Computed values

tetragonal Rh₂MnSb | optB86b-vdW+SOC | total magnetic moment per atom: 1.04 μB/atom
VCaI₄ in P2/m | rev-vdW-DF2 | total magnetic moment per atom: 0.50 μB/atom
RuCuAg₂Co₂ in C2/m | LDA | total magnetic moment per atom: 0.75 μB/atom
AlVBi₂O₆ in P4/mmm | vdW-DF2 | total magnetic moment per atom: 0.18 μB/atom
NiFe₂B in Pnma | LDA | total magnetic moment per atom: 1.06 μB/atom
NiPtF6 in P312 | r²SCAN-L | total magnetic moment per atom: 0.25 μB/atom [experiment: NiPtF6 (phase not stated): saturation moment per atom 0.138 μB (4.2 K)]
AlAg₅Mn in P4/mmm | r2SCAN | total magnetic moment per atom: 0.00 μB/atom
Mn₃Si in P6₃/mmc, lattice parameters set to Mn₃Ge values | LDA | total magnetic moment per atom: 0.46 μB/atom
Ca2Ag2MnNi7 in Pm | HSE06 | total magnetic moment per atom: 0.77 μB/atom
FeRbO₆I in P312, P = 5 GPa | BLYP | total magnetic moment per atom: 0.22 μB/atom
Pb₂FeTiO₆ in Fm3̄m | LAK | total magnetic moment per atom: 0.40 μB/atom
CoRb₂F₄ in I4/mmm, alternating spin-up and spin-down (101) planes | HSE06 | total magnetic moment per atom: 0.00 μB/atom
CuZn₇O₈ in P4/mmm | r2SCAN | total magnetic moment per atom: 0.06 μB/atom
Ag₃Ni₅ in Fmmm | r2SCAN | total magnetic moment per atom: 0.38 μB/atom
MnSiN2 in R-3m | vdW-DF-C09 (remark: not the ground state) | total magnetic moment per atom: 0.00 μB/atom
CoMoWTi in Imm2, +0.5% uniaxial deformation along [010] | PBEsol | total magnetic moment per atom: 0.26 μB/atom